Computed values

Mg2InCuAl3Ge2 [Amm2] / PBEsol+D3(BJ) / bulk modulus: 80 GPa
Ba4Ta2O9 [P63/m], Sc substituting for Ta, 1 in 4 / DFT-PBEsol / substitution energy: 4.56 eV